DFT results

compound, symmetry, case, functional, atomic volume [Å^3/atom]
cubic YMgAl4, F-43m, -, WC, 19.3
Mg4PAsI2, P2/m, -, DFT-LDA, 23.1
orthorhombic Ba2Zn4Bi3P, C222, +3% (001) biaxial strain, r2SCAN+SOC, 27.5
Sr2AlO3H, I4mm, -1.5% biaxial strain in the (110) plane, r2SCAN+rVV10, 12.5